First-principles data

When substitutional Fe on the Mn site (8-fold site) in Ti$_{2}$WMn$_{3}$ (P4/mmm) (x_Fe = 8.33%) is calculated with optB86b-vdW, the M$_{tot}$ per cell is 0.086 μB and the largest atomic spin magnetic moment is 0.028 μB.
When substitutional Mg on the vanadium site in C15 Laves phase TaV$_{2}$ (1 out of 16) is calculated with r²SCAN, the a is 7.137 Å, the mean dopant–neighbour distance over the 6 closest atoms is 2.608 Å and the relative variation of the volume per atom is 1.457 %.
We ran r²SCAN on a slab model of the (10-11) surface of Fe$_{3}$SnGe (around 8 Å in thickness, indices relative to the ordered structure's axes, outermost Fe exchanged for Os) and found that its theoretical bandgap is 0.00 eV.
We ran r²SCAN on a neutral missing Zr atom (7-fold site) in Zr$_{5}$AlSn$_{3}$ (P6$_{3}$/mcm) (36-atom supercell) and found that its average outward displacement of the defect's nearest neighbors is -0.174 Å and its largest displacement of a host atom is 0.339 Å.
When Ca$_{2}$SF$_{2}$ (I4/mmm) is calculated with HSE, the theoretical bandgap is 4.40 eV.
We ran r²SCAN on the (101) surface of LaRhAsF (P4/nmm) (7.3 Å film) and found that its E$_{vac}$ − E$_{CBM}$ is 2.80 eV.
We ran r2SCAN+SOC on a neutral Mo vacancy in V2MoRu3 (P4/mmm) (24-atom cell, from the pure elements) and found that its ΔE$_{f}$ is 2.08 eV.
When a neutral missing Al atom (site 1 of 2) in CdAl$_{2}$SnO$_{6}$ (R3) (40-atom supercell) is calculated with TPSS, the M$_{tot}$ per cell is 2.999 μB and the largest atomic spin magnetic moment is 0.435 μB.